Task: estimate the PBEsol result for Mn4Rh4Ir3PtSi4 (space group P-43m).
Answer: net spin moment 1.16 Bohr magnetons per atom

Q: What does GW (G0W0 from PBE) give for N2 Sc4 Te3 (space group Pnma) (-3% uniaxial strain parallel to [100])?
A: The calculated band gap is 2.09 eV.

Q: What does vdW-DF-C09 give for Ag1 Au1 Br6 Cs8 (space group Immm)?
A: The calculated lowest direct bandgap is 2.422 eV.

Task: estimate the PBE0 result for C2H5F6N2Sb (space group P21/c).
Answer: calculated band gap 7.70 eV

Q: What does r²SCAN give for Co1 Ga5 La1 (space group P4/mmm)?
A: The E_f is -0.41 eV/atom.

Q: What does r²SCAN give for SnReS4 (space group P2/m) (remark: doubtful: it includes the strain energy of another functional's geometry)?
A: The E_f is -0.35 eV/atom.

Q: What does r²SCAN give for Fe3 Hf4 Zn1 (space group P4/mmm)?
A: The average volume per atom is 15.8 Å3/atom.

Task: estimate the r2SCAN+rVV10 result for Ge2 Mg2 Se3 Te3 (space group Cm) (-2% equibiaxial strain in (001)).
Answer: average volume per atom 26.5 Å3/atom

Q: What does PBEsol give for AgCNSe (space group Pnnm)?
A: The hole effective mass mh* harmonically averaged over directions is 0.593 m0 and the median energy of optical transitions is 5.514 eV.

Task: estimate the r²SCAN result for Co1 Cu1 Ni2 Rh4 (space group P4mm) (remark: doubtful).
Answer: average volume per atom 12.6 Å3/atom

Q: What does SCAN give for Mo1 N1 Ta1 (space group P4/nmm)?
A: The DOS near EF (about ±0.2 eV) is 0.260 states/eV per atom.

Q: What does OFR2 give for Nb1 Ru2 Ta3 (space group P-1) (remark: doubtful: it includes the strain energy of another functional's geometry)?
A: The ΔE vs. Amm2 order is -1.551 meV atom⁻¹.

Q: What does MACE-MPA-0 (machine-learned potential) give for Cr4 Mo2 Nb1 (space group R-3m)?
A: The average volume per atom is 14.0 Å3/atom.

Q: What does r²SCAN give for magnesium phosphide (Mg3P2) (space group C2/m)?
A: The electron effective mass m* is 0.44 m0.

Q: What does PBEsol give for B1 Ga5 In1 Sb7 (space group R3m)?
A: The DOS near EF (about ±0.4 eV) is 0.078 states/eV per atom.

Task: estimate the rev-vdW-DF2 result for 1T-vanadium ditelluride (space group P-3m1) (spins antiparallel between neighbouring (10-11) planes).
Answer: D_calc 6.849 g cm⁻³ and mean NN distance 2.691 angstrom

Task: estimate the r2SCAN+D3(BJ) result for S1 Sc2 Te2 (space group R-3m) (remark: doubtful: the gap is so narrow that the bands may be crossed or inverted).
Answer: calculated lowest direct bandgap 1.059 eV

Task: estimate the PBEsol result for Al8 As4 Ga1 In1 P6 (space group Pm) (+0.75% equibiaxial strain in (001)).
Answer: calculated lowest direct bandgap 1.319 eV

Q: What does HSE06 give for silver aluminum diselenide (AgAlSe2) (space group P-4m2) (+1.5% equibiaxial strain in (001))?
A: The strain perpendicular to the (001) plane is -1.729 %.

Task: estimate the MS1 result for Au2 Cd1 Zn1 (space group I4/mmm) (remark: doubtful: it relaxed to a cell whose proportions differ from the given one's by over 8%).
Answer: E_f -0.17 eV/atom

Q: What does PET-OMat-S (machine-learned potential) give for Ag3 Mg4 Ru1 (space group P4/mmm)?
A: The E_f is -0.14 eV/atom.

Task: estimate the SG4 result for Pb6 S8 Si1 (space group F-43m).
Answer: calculated lowest direct bandgap 2.064 eV

Q: What does SOGGA give for Sc2PtCu2 (space group I4/mmm) (remark: doubtful: it includes the strain energy of another functional's geometry)?
A: The E_f is -0.60 eV/atom.

Task: estimate the r²SCAN result for Hf3Nb3Pt2 (space group Pmm2) (on the lattice of Ta3Nb3Pt2).
Answer: K0 236 GPa